| formula | symmetry | system | theory | distance from the Cl atom to its nearest neighbour, Zn (charge +1) [Å] | displacement of the Cl atom from the lattice site (charge +1) [Å] |
|---|---|---|---|---|---|
| wurtzite ZnO | P63mc | Cl on O's site | r²SCAN | 2.35 | 0.03 |
| Zn2SnO4 (zinc orthostannate) | P4122 | oxygen-site chlorine (Cl_O), 8d site, nearest neighbors 3 Zn + 1 Sn, mean bond length 2.04 Å | HSE | 2.36 | 0.32 |